| compound | space group | case | method | remark | principal ¹H hyperfine value (smallest in size) [MHz] | principal ¹H hyperfine value (middle in size) [MHz] | principal ¹H hyperfine value (largest in size) [MHz] |
|---|---|---|---|---|---|---|---|
| HfZrO4 | Pc | interstitial H next to interstitial H, polar orthorhombic phase, Hf and Zr in alternate (001) planes, charge -1, spin 1/2, about C1 symmetry, nucleus: H with 1 H at 0.82 Å, 1 Hf at 2.18 Å and 2 Zr at 2.22 to 2.48 Å, part of the defect, 2.63 Å from the atom with the most spin | HSE06 | this charge is never the stable one | 70.9 | 77.6 | 104 |
| corundum (alumina) | - | pair made of interstitial H and interstitial H, charge +1, spin 1/2, about C1 symmetry, nucleus: H with 1 H at 1.14 Å, part of the defect and with the most spin | HSE06 | this charge is never the stable one | 1170 | 1181 | 1205 |